Simulation summary

According to PET-OMat-S (machine-learned potential), the (10-10) surface of Ti3Co2Au3 [P-62m] (11.8 Å film) has a surface energy of 2.08 J/m2.
According to MS1, the (001) surface of Ni2SnSb [Pmmn] (13.5 Å film) has a work function of 4.40 eV.
According to r²SCAN+SOC, the neutral calcium self-interstitial (Ca_i) in CaLa9Y2 [P4/mmm] (24-atom supercell, referenced to the pure elements) (remark: doubtful: it includes the strain energy of another functional's geometry) has a formation energy of 0.80 eV.
At the GGA-PBEsol level, the (11-20) facet of Zr2Ti2CN3 [R3m] (film thickness 7.8 Å) shows a density of states within about 0.2 eV of the Fermi level of 0.409 states/eV per atom.
At the HSE level, a zinc substitutional on rhodium (Zn_Rh) (12-fold site) in Rh2Al5 [P63/mmc] (1 of 8 replaced) (remark: doubtful: it includes the strain energy of another functional's geometry) shows a substitution energy of 4.09 eV.
At the GGA-PBEsol level, Ti4N3 [R-3m] shows a density of states within about 0.2 eV of the Fermi level of 0.581 states/eV per atom.
At the GGA-PBEsol level, an arsenic substitutional on tantalum (As_Ta) in theta-TaN [P-6m2] (1 of 18 replaced) shows a substitution energy of 4.90 eV.
According to GGA-PBEsol, WCo3Al2 [P4/mmm] has a lowest optical phonon at the zone centre (negative if imaginary) of 125.4 cm⁻¹.